DFT results

compound & theory & breaking C–C bond length in the transition state [Å] & ν‡ (magnitude of the imaginary frequency, fixed slab) [cm⁻¹] & net QTAIM charge on the adsorbate in the transition state [e] & ZPE correction to E$_{a}$,fwd [eV] \\
\hline
the reaction CHCCHCO* → CHCCH* + CO* on Al/Ru-terminated RuAl(110) & rev-vdW-DF2 & 1.81 & 281 & -1.31 & -0.06 \\